Simulation summary

monoclinic PuLiBr₆ (space group C2/m, no. 12) | r²SCAN+rVV10 shifted to the HSE06 gap | refractive index at long wavelengths: 2.29 | electronic permittivity: 5.23 | refractive index at 589 nm: 2.20 | birefringence at long wavelengths: 0.117 | birefringence at 589 nm: 0.401 | onset of direct absorption at 1 per μm: 1.48 eV
rhombohedral IrRbS₂ (space group R-3m, no. 166) | r2SCAN | nearest neighbours (Ir–S): 2.42 Å | nearest neighbours (Rb–S): 3.22 Å
CaCu2Zn4 (space group I4/mmm) | r2SCAN | elastic constant (C11): 143 GPa | elastic constant (C12): 75.2 GPa | elastic constant (C13): 42.2 GPa | elastic constant (C33): 190 GPa | elastic constant (C44): 38.1 GPa | elastic constant (C66): 42.3 GPa
rhombohedral calcium uranate | r2SCAN | elastic constant (C11): 244 GPa | elastic constant (C12): 139 GPa | elastic constant (C13): 100 GPa | elastic constant (C33): 228 GPa | elastic constant (C44): 90.8 GPa | elastic constant (C14): 22.2 GPa